DFT (LDA) gives CoAgAl2 [P4/mmm] (ε_biax = -3.6% in the (001) plane) a D(E) averaged from about 0.2 eV below to about 0.2 eV above EF of 0.527 states/eV per atom, an average Fermi velocity of 4.402 10⁵ m/s, a maximum local spin moment of 0.000 Bohr magnetons, a strain energy of 15.42 meV/atom and a mean in-plane stress (negative in compression) of -5.611 GPa.
DFT (r2SCAN) predicts that B2 cobalt aluminide (at a pressure of 20 GPa) has a D(E) averaged from about 0.2 eV below to about 0.2 eV above EF of 0.303 states/eV per atom and an average Fermi velocity of 3.659 10⁵ m/s.
rSCAN gives cubic niobium nitride a D(E) averaged from about 0.2 eV below to about 0.2 eV above EF of 0.454 states/eV per atom.
AM05 gives Cu [Cmcm] a D(E) averaged from about 0.2 eV below to about 0.2 eV above EF of 0.281 states/eV per atom and an average Fermi velocity of 9.917 10⁵ m/s.